DFT results

| crystal | system | functional | remark | result |
|---|---|---|---|---|
| the gas-phase reaction ZrBr(OMe)3 → ZrBr(OMe)2 + OMe | - | ωB97M-V//PBE0-D3(BJ) | not checked against measurements | bond dissociation enthalpy (BDE) at 298 K 469.2 kJ/mol; ΔG (298 K, 1 bar) 417 kJ/mol; ΔG (500 K, 1 bar) 378 kJ/mol; ΔG (700 K, 1 bar) 340 kJ/mol |
| gas-phase reaction Ir(allyl)(cod) → Ir(allyl) + cod | cod: 1,5-cyclooctadiene | ωB97M-V//PBE0-D3(BJ) | not checked against measurements | bond dissociation enthalpy (BDE) at 298 K 377.7 kJ/mol; ΔG (298 K, 1 bar) 317 kJ/mol; ΔG (500 K, 1 bar) 276 kJ/mol; ΔG (700 K, 1 bar) 236 kJ/mol |
| gas-phase reaction B(allyl)Cl2 → BCl2 + allyl | - | r2SCAN-D4//PBE0-D3(BJ) | not checked against measurements | bond dissociation enthalpy (BDE) at 298 K 328.9 kJ/mol |
| gas-phase reaction Rh(acac)(C2H4)2 → Rh(acac)(C2H4) + C2H4 | acac: acetylacetonato | ωB97M(2)//PBE0-D3(BJ) | not checked against measurements | bond dissociation enthalpy (BDE) at 298 K 188.3 kJ/mol |
| gas-phase reaction BBr3(CO) → BBr3 + CO | - | CCSD(T)//PBE0-D3(BJ) | - | bond dissociation enthalpy (BDE) at 298 K -1.7 kJ/mol |
| gas-phase reaction AsMe2(OSiMe3) → AsMe2 + OSiMe3 | - | CCSD(T)//PBE0-D3(BJ) | not checked against measurements | bond dissociation enthalpy (BDE) at 298 K 369.6 kJ/mol |
| the gas-phase reaction AlMe2Cl(NH2Me) → AlMe2Cl + MeNH2 | - | r2SCAN-D4//PBE0-D3(BJ) | this method missed its lab check | bond dissociation enthalpy (BDE) at 298 K 130.1 kJ/mol |
| the gas-phase reaction NiI2 → NiI + I | - | PBE0-D3(BJ) | spin-orbit coupling is treated only roughly | bond dissociation enthalpy (BDE) at 298 K 240.3 kJ/mol; entropy of reaction at 298 K and 1 bar 123 J/(mol K) |
| gas-phase reaction TaCl(OiPr)4 → Ta(OiPr)4 + Cl | - | r2SCAN-D4//PBE0-D3(BJ) | - | bond dissociation enthalpy (BDE) at 298 K 462.0 kJ/mol |
| gas-phase reaction PdMe2(cod) → PdMe2 + cod | cod: 1,5-cyclooctadiene | PBE0-D3(BJ) | not checked against measurements | bond dissociation enthalpy (BDE) at 298 K 161.3 kJ/mol; entropy of reaction at 298 K and 1 bar 203 J/(mol K) |
| gas-phase reaction As(OH) → As + OH | - | ωB97M(2)//PBE0-D3(BJ) | not checked against measurements | bond dissociation enthalpy (BDE) at 298 K 317.2 kJ/mol |
| gas-phase reaction InCl2(NH2) → InCl2 + NH2 | - | ωB97M(2)//PBE0-D3(BJ) | not checked against measurements | bond dissociation enthalpy (BDE) at 298 K 295.7 kJ/mol |
| gas-phase reaction NiCl2(cod) → NiCl2 + cod | cod: 1,5-cyclooctadiene | CCSD(T)//PBE0-D3(BJ) | not checked against measurements; a ground state's spin is unsure; the program warned about an electronic state | bond dissociation enthalpy (BDE) at 298 K 149.8 kJ/mol |
| gas-phase reaction GeH3(nPr) → GeH3 + nPr | - | r2SCAN-D4//PBE0-D3(BJ) | - | bond dissociation enthalpy (BDE) at 298 K 286.0 kJ/mol |
| gas-phase reaction InCl3(AsH3) → InCl3 + AsH3 | - | r2SCAN-D4//PBE0-D3(BJ) | this method missed its lab check | bond dissociation enthalpy (BDE) at 298 K 55.7 kJ/mol |
| the gas-phase reaction Mo(CO)5(NCMe) → Mo(CO)4(NCMe) + CO | NCMe: acetonitrile | r2SCAN-D4//PBE0-D3(BJ) | this method missed its lab check | bond dissociation enthalpy (BDE) at 298 K 161.3 kJ/mol |
| gas-phase reaction B(OiPr)3 → B(OiPr)2 + OiPr | - | CCSD(T)//PBE0-D3(BJ) | not checked against measurements | bond dissociation enthalpy (BDE) at 298 K 574.2 kJ/mol |
| gas-phase reaction Hf(vinyl)(OMe)3 → Hf(OMe)3 + vinyl | - | PBE0-D3(BJ) | not checked against measurements | bond dissociation enthalpy (BDE) at 298 K 343.5 kJ/mol; entropy of reaction at 298 K and 1 bar 201 J/(mol K) |
| gas-phase reaction Pb(NH2)4 → Pb(NH2)3 + NH2 | - | PBE0-D3(BJ) | not checked against measurements | bond dissociation enthalpy (BDE) at 298 K 184.2 kJ/mol; entropy of reaction at 298 K and 1 bar 153 J/(mol K) |
| gas-phase reaction WOF4 → WF4 + O | - | ωB97M-V//PBE0-D3(BJ) | not checked against measurements | bond dissociation enthalpy (BDE) at 298 K 666.0 kJ/mol; ΔG (298 K, 1 bar) 621 kJ/mol; ΔG (500 K, 1 bar) 590 kJ/mol; ΔG (700 K, 1 bar) 559 kJ/mol |
| gas-phase reaction ZrCl3I → ZrCl3 + I | - | PBE0-D3(BJ) | not checked against measurements | bond dissociation enthalpy (BDE) at 298 K 326.7 kJ/mol; entropy of reaction at 298 K and 1 bar 132 J/(mol K) |
| gas-phase reaction Rh(acac)(cod) → Rh(acac) + cod | acac: acetylacetonato, cod: 1,5-cyclooctadiene | PBE0-D3(BJ) | not checked against measurements; a ground state's spin is unsure | bond dissociation enthalpy (BDE) at 298 K 370.4 kJ/mol; entropy of reaction at 298 K and 1 bar 214 J/(mol K) |
| gas-phase reaction ScCp2Cl → ScCp2 + Cl | - | ωB97M(2)//PBE0-D3(BJ) | not checked against measurements | bond dissociation enthalpy (BDE) at 298 K 496.0 kJ/mol |
| gas-phase reaction SiF3(OAc) → SiF3 + OAc | - | ωB97M-V//PBE0-D3(BJ) | not checked against measurements | bond dissociation enthalpy (BDE) at 298 K 533.5 kJ/mol; ΔG (298 K, 1 bar) 478 kJ/mol; ΔG (500 K, 1 bar) 439 kJ/mol; ΔG (700 K, 1 bar) 400 kJ/mol |
| gas-phase reaction Si3H8 → SiH(SiH3)2 + H | - | CCSD(T)//PBE0-D3(BJ) | - | bond dissociation enthalpy (BDE) at 298 K 361.0 kJ/mol |
| the gas-phase reaction YCp2(NH2) → YCp2 + NH2 | - | CCSD(T)//PBE0-D3(BJ) | not checked against measurements; the program warned about an electronic state | bond dissociation enthalpy (BDE) at 298 K 421.3 kJ/mol |
| gas-phase reaction CoCp(CO)(py) → CoCp(py) + CO | py: pyridine | ωB97M-V//PBE0-D3(BJ) | this method missed its lab check; a ground state's spin is unsure | bond dissociation enthalpy (BDE) at 298 K 99.6 kJ/mol; ΔG (298 K, 1 bar) 58 kJ/mol; ΔG (500 K, 1 bar) 29 kJ/mol; ΔG (700 K, 1 bar) 0.0 kJ/mol |
| the gas-phase reaction PbF2 → PbF + F | - | ωB97M(2)//PBE0-D3(BJ) | spin-orbit coupling is treated only roughly | bond dissociation enthalpy (BDE) at 298 K 430.0 kJ/mol |
| gas-phase reaction TeMe(OH) → TeMe + OH | - | r2SCAN-D4//PBE0-D3(BJ) | not checked against measurements; spin-orbit coupling is treated only roughly | bond dissociation enthalpy (BDE) at 298 K 251.9 kJ/mol |
| gas-phase reaction Zr(vinyl)(OMe)3 → Zr(OMe)3 + vinyl | - | CCSD(T)//PBE0-D3(BJ) | not checked against measurements | bond dissociation enthalpy (BDE) at 298 K 332.0 kJ/mol |
| gas-phase reaction SeH(OEt) → SeH + OEt | - | ωB97M-V//PBE0-D3(BJ) | not checked against measurements | bond dissociation enthalpy (BDE) at 298 K 206.1 kJ/mol; ΔG (298 K, 1 bar) 160 kJ/mol; ΔG (500 K, 1 bar) 128 kJ/mol; ΔG (700 K, 1 bar) 96 kJ/mol |
| gas-phase reaction InMe2(CF3) → InMe(CF3) + Me | - | CCSD(T)//PBE0-D3(BJ) | not checked against measurements | bond dissociation enthalpy (BDE) at 298 K 267.6 kJ/mol |